First-principles data

Compound & Symmetry & Case & Method & Remark & Result \\
\hline
K$_{3}$NaP$_{2}$O$_{6}$F$_{2}$ & P$\bar{3}$m1 & neutral Li interstitial (Li$_{\mathrm{i}}$), 28-atom supercell & r2SCAN+D3(BJ) & - & calculated maximum bandgap in the neighbourhood of the Fermi energy 4.889 eV; calculated HOMO-LUMO gap 0.000 eV \\
M'-lutetium tantalate & P2/c & Pd at the Lu position (PdLu), 1 out of 4 & hybrid DFT (HSE06) & - & calculated maximum bandgap in the neighbourhood of the Fermi energy 1.776 eV; calculated HOMO-LUMO gap 1.539 eV; total spin moment m$_{s}$ of the cell 1 Bohr magnetons; largest single-site spin moment (m$_{max}$) 0.642 Bohr magnetons \\
Al$_{2}$NP & Cm & Ge at the P position (GeP) (site 1 of 2), 1 out of 8 & r2SCAN+rVV10 & doubtful: the cells may be in different spin or electronic states, so their differences needn't come from the stated change & calculated maximum bandgap in the neighbourhood of the Fermi energy 0.332 eV \\
Zn$_{5}$S$_{3}$Te$_{2}$ & R3m & - & hybrid DFT (HSE06) & - & calculated maximum bandgap in the neighbourhood of the Fermi energy 1.147 eV; calculated HOMO-LUMO gap 1.147 eV \\